Calculated properties

Task: estimate the HISS result for HfCoB3 [Cmcm].
Answer: computed bandgap energy 0.0 eV

Task: estimate the DFT (LDA) result for CoPdSi$_2$ [P2$_1$].
Answer: computed bandgap energy 0.0 eV

Experimentally, CMo2 (phase not stated) has a band gap of 0 eV (a metal, no gap).
Task: estimate the v2-sregTM result for CMo$_2$ [P$\bar{3}$m1].
Answer: computed bandgap energy 0.0 eV

Q: What does WC give for MgCoNiIn [F$\bar{4}$3m]?
A: The computed bandgap energy is 0.0 eV.